First-principles data

monoclinic Na$_5$BaTaP$_4$ (Cc, #9) by r2SCAN+rVV10 => mean atoms-in-molecules (AIM) basin volume for Na 10.9 Å³, mean atoms-in-molecules (AIM) basin volume for Ba 27.8 Å³, mean atoms-in-molecules (AIM) basin volume for Ta 16.3 Å³, mean atoms-in-molecules (AIM) basin volume for P 45.5 Å³